crystal & functional & log10 of the forward rate constant in s⁻¹ (200 °C) & log10 of the forward rate constant in s⁻¹ (300 °C) & log10 of the forward rate constant in s⁻¹ (400 °C) & log10 of the backward rate constant in s⁻¹ (300 °C, per site at unit coverages) \\
\hline
SiF(CH3)2* → Si(CH3)2* + F* on Ru(0001) & harmonic transition-state theory on RPBE//rev-vdW-DF2 & 3.2 & 4.9 & 6.1 & 9.9 \\